{"formula": "diamond cubic Si", "case": "pair made of N in an interstitial position and C in an interstitial position (N(i)–C(i)), charge 0, Cs symmetry, local vibrational mode: the highest of 6, shared by the defect's N and C", "xc": "DFT (r2SCAN)", "vibrational frequency in the harmonic approximation [cm^-1]": 1103, "vibrational wavenumber in the harmonic approximation using a cell with 64 sites and a single k point [cm^-1]": 1111, "localised-mode wavenumber in the harmonic approximation for ¹⁵N rather than ¹⁴N on the defect's N site [cm^-1]": 1096, "vibrational frequency in the harmonic approximation with the defect's C labelled as ¹³C rather than ¹²C [cm^-1]": 1077, "ω_harm (²⁸Si → ³⁰Si at one Si 1.79 Å from defect C) [cm^-1]": 1101}
{"formula": "OH-terminated amorphous SiO2 (4.1 OH nm⁻²)", "case": "band of the rock of CH3 bonded to N (mixed with the antisymmetric N-C stretch of CH3 bonded to N; the 4th highest in wavenumber of 6 such; one mode per cell) at the reacting site after the step O-H* + SiMe2(NMe2)2 → O-SiMe(NMe2)2* + CH4, cell area 1.5 nm²", "xc": "rev-vdW-DF2", "remark": "such values missed their lab check in r2SCAN+rVV10; one small patch, and a learned potential made the glass; the product may have lower forms", "vibrational frequency in the harmonic approximation [cm^-1]": 1029}